ωB97X-D3(BJ) predicts that gaseous CoOI (name: iodooxocobalt) has a zero-point energy correction of 0.081 eV. r²SCAN+rVV10 predicts that the reaction In* + 3 F* + 3 HCl(g) → In vacancy + InCl3(g) + 3 HF(g) at a top In atom (originally bonded to 3 O and 3 F) on fluorinated (111) facet of bixbyite In₂O₃ carrying 3.4 F per square nanometre (1.78 nm² slab cell) (remark: this method missed its lab check on which materials etch) has an overall reaction energy per removed atom of 4.80 eV. hybrid DFT (HSE06) gives near-interface oxygen vacancy in a-HfO₂/a-In₃GaZn₂O₈ (0.0 Å into the amorphous HfO2 from interface 2, total charge 0, reaction: the O vacancy + H2 → 2 H on its cations) (remark: one path at one site in one model; may include a change elsewhere in the stack; not checked against measurements) a backward barrier of 0.82 eV. rev-vdW-DF2//r²SCAN+rVV10 predicts that the reaction O-SiMe3* + AlMe3 → O-AlMe2* + SiMe4 (inhibitor's displacement; following O-H* + SiMe3(NMe2) → O-SiMe3* + HNMe2; the grafted Si is bonded to one O of the surface) on α-cristobalite SiO₂(101) with 4.9 single Si-OH groups per nm² (in-plane supercell area 1.63 nm²) (remark: not checked against measurements) has an activation energy with respect to the adsorbed reactant of 2.14 eV, a ΔE_TS with reactants at infinite separation as reference of 1.13 eV and a reverse activation energy from the adsorbed products of 2.33 eV. rev-vdW-DF2 predicts that an ordered monolayer of the phosphonic acid C10H6F17O3P (R-PO(OH)2 → RPO3* + H2, R = 1H,1H,2H,2H-perfluorodecyl) on pristine Ru(0001) (molecules packed at 3.17 per nm², 2 to a cell) has a no. of gauche bonds in tails of 0 per cell, a ⟨N_bonds⟩ (molecule–surface) of 3 per molecule and a mean bonding distance between oxygen in the molecule and ruthenium in the surface of 2.06 Å. HSE06 on r²SCAN geometries predicts that an O atom (bonded to 3 In and 1 Zn; 3.99 Å from the defect) at an O vacancy holding one H (charge +1; as H on metal; the missing O was bonded to 3 Ga and 1 Zn; nearest metals Ga at 2.1 Å, Zn at 2.2 Å, Ga at 2.4 Å, Ga at 2.5 Å and Ga at 3.1 Å) in a-InGaZnO₄ at a low density of 5.53 g/cm³ (remark: such values missed their lab check; a learned potential made the glass; the structure isn't a minimum in HSE06) has a ¹⁷O C_Q of -2.86 MHz. HISS predicts that Pt at the Ga position (PtGa) in monoclinic gallium sesquioxide (Ga site type: 6 × O at mean 2.00 Å, spin polarization 1 μB at q = 0 and 0 μB at q = -1) (remark: the host also self-traps holes; such barriers missed their lab check, and real ones can be far lower) has a classical thermal barrier for hole capture from the 1D configuration-coordinate model, starting charge state -1 of 2.48 eV and a Marcus-theory energy barrier to hole capture, initial charge -1 of 1.49 eV. ωB97X-D3(BJ) predicts that the transition state of the gas-phase reaction MoO2Br2 + Si(NH2)(OSiH3)3 → MoO2(NHSi(OSiH3)3)Br + HBr (singlet path; second reactant: a molecular model of an amino group on oxide; surface modeled: silicon oxynitride) (remark: another of the model's groups binds in the highest saddle, which may lie too low) has a r_Mo–Br (breaking bond) of 3.25 Å, a bond order (Mayer) of the Mo–Br bond undergoing cleavage of 0.28, a r_H–N (breaking bond) of 1.59 Å, a bond order (Mayer) of the H–N bond undergoing cleavage of 0.12, a Mo-N distance (forming bond) of 2.05 Å and a Mayer bond order of the developing molybdenum–nitrogen bond of 0.74. RPBE gives a 6-atom Ta cluster on the bare TiN(100) surface (most favorable adsorption geometry found, cluster unreacted with the surface) (remark: the same calculation in r2SCAN+rVV10 missed its lab check; a larger cell may hold a lower, longer shape; the program warned about an electronic state) an E_detach (one atom to an isolated adatom) of 2.85 eV. RPBE on rescaled rev-vdW-DF2 geometries predicts that I-substituted ZrSi₂(021) (Si-terminated, one Si → I, site depth 5.6 Å) (axes c < a < b) (remark: the same calculation in rev-vdW-DF2 missed its lab check on pure metals) has a substitution energy of I for Si (I referenced to gas-phase HI minus ½ H₂, Si to solid Si) of 3.54 eV. r²SCAN+rVV10 predicts that SiH3(NMe2) adsorbed on Si(100)-(2×1), with one OH and one H on each dimer, and every OH on the same side of the row (coverage 0.85 per nm², intact) has a shortest H···N hydrogen-bond distance (surface O-H donor) of 1.68 Å, a largest change in d(Si–N) from the free to the adsorbed molecule of 0.041 Å, a largest change in d(C–N) from the free to the adsorbed molecule of 0.016 Å and a largest change in d(Si–H) from the free to the adsorbed molecule of -0.013 Å. harmonic transition-state theory on optB88-vdW//rev-vdW-DF2 gives loss of one H atom from adsorbed CH₃CH to the surface, forming CH₂CH* and H*, on Al-terminated RuAl(100) (remark: the same calculation in rev-vdW-DF2 missed its lab check on barriers) a log10 k_fwd (s⁻¹) at 200 °C of 4.8, a log10 k_fwd (s⁻¹) at 300 °C of 6.2, a log10 k_fwd (s⁻¹) at 400 °C of 7.2 and a base-10 logarithm of the per-site reverse rate constant in s⁻¹ at 300 °C and unit coverages of 5.5.